First-principles data

With PBE, we obtain for NaGd2CrS5 [Cmcm] a net magnetic moment μ of 1.22 μ_B/atom.

With r2SCAN, we obtain for MgIrF7 [Imma] a net magnetic moment μ of 0.00 μ_B/atom.

Calculations on Tl3OI [No. 148] with r2SCAN+rVV10 yield a net magnetic moment μ of 0.00 μ_B/atom.

Calculations on W11B4P4 [No. 115] with r2SCAN yield a net magnetic moment μ of 0.00 μ_B/atom.

With r2SCAN+U, we obtain for VCoO4 [No. 139] a net magnetic moment μ of 0.00 μ_B/atom.

Calculations on tetragonal KSbF6 [No. 132] with r2SCAN+rVV10 yield a net magnetic moment μ of 0.00 μ_B/atom.

With PBE, we obtain for Ge [No. 69] a net magnetic moment μ of 0.00 μ_B/atom.

Calculations on AlMnSb2O6 [No. 1] with r2SCAN+rVV10 (remark: the magnetic order is undecided) yield a net magnetic moment μ of 0.40 μ_B/atom.